Calculated properties

Al₆Ni₄PtIr (space group No. 1) | r²SCAN+SOC | density of electronic states g(E) within roughly 0.4 eV on either side of the Fermi level 0.374 states/eV per atom
Ba8La (space group I4/mmm), neutral Ba vacancy (next to 10 Ba and 2 La), 27-atom cell | DFT-HSE06 | density of electronic states g(E) within roughly 0.4 eV on either side of the Fermi level 1.448 states/eV per atom